Crystal & Symmetry & Functional & Result \\
\hline
trigonal CoPtNi & #156 & EAM (force field) & shear modulus (Hill average) 57.77 GPa; Young's modulus (Hill average) 157.1 GPa; elastic constant C11 288.2 GPa; elastic constant C12 155.9 GPa; elastic constant C13 129.3 GPa; elastic constant C33 280.5 GPa \\
Co2PdNi & Pmmm & SevenNet-0 (machine-learned potential) & shear modulus (Hill average) 65.43 GPa; Young's modulus (Hill average) 177.7 GPa; Poisson's ratio (Hill average) 0.358; longitudinal speed of sound in a polycrystal 5.526 km/s; transverse speed of sound in a polycrystal 2.602 km/s; elastic Debye temperature 379.2 K \\
tetragonal SnIrO₄ & #109 & PBEsol & shear modulus (Hill average) 84.80 GPa; Young's modulus (Hill average) 227.1 GPa; elastic constant C11 441.2 GPa; elastic constant C12 48.68 GPa; elastic constant C13 174.2 GPa; elastic constant C33 477.9 GPa \\
SrCaIr3O8 & R3m & SevenNet-0 (machine-learned potential) & shear modulus (Hill average) 26.73 GPa; Young's modulus (Hill average) 73.63 GPa; highest zone-centre vibration of the computed cell 527.8 cm⁻¹; energy of mixing from Ca2Ir3O8 and Sr2Ir3O8 in the R-3m structure 3.304 meV/atom \\
HfMo2Si6 & C222 & PET-OMAD-S (machine-learned potential) & shear modulus (Hill average) 119.3 GPa; Young's modulus (Hill average) 292.0 GPa; Poisson's ratio (Hill average) 0.223; longitudinal speed of sound in a polycrystal 6.874 km/s; transverse speed of sound in a polycrystal 4.103 km/s; elastic Debye temperature 560.6 K \\
tetragonal ordered Zr₀.₇₅Ti₀.₂₅Li & #107 & PET-OMat-S (machine-learned potential) & shear modulus (Hill average) 16.69 GPa; Young's modulus (Hill average) 41.73 GPa; highest zone-centre vibration of the computed cell 338.0 cm⁻¹; energy of mixing from ZrLi and TiLi in the P4/nmm structure 11.80 meV/atom; Poisson's ratio (Hill average) 0.250; longitudinal speed of sound in a polycrystal 3.820 km/s \\
rhombohedral IrCo₃Si₄ & #146 & GFN1-xTB (tight binding) & shear modulus (Hill average) 62.82 GPa; Young's modulus (Hill average) 168.0 GPa; elastic constant C11 260.6 GPa; elastic constant C12 136.9 GPa; elastic constant C13 131.0 GPa; elastic constant C33 234.3 GPa \\
orthorhombic TiNb₂Co₉ & #65 & PET-OMat-S (machine-learned potential) & shear modulus (Hill average) 106.5 GPa; Young's modulus (Hill average) 271.8 GPa; highest zone-centre vibration of the computed cell 262.0 cm⁻¹ \\